Crystal & Space group & System & Theory & Remark & top zone-centre optical mode [cm⁻¹] \\
\hline
Hf3ZrGe4Sb4 & I4mm, #107 & at 2 GPa & DFT (r2SCAN) & without LO-TO splitting & 224 \\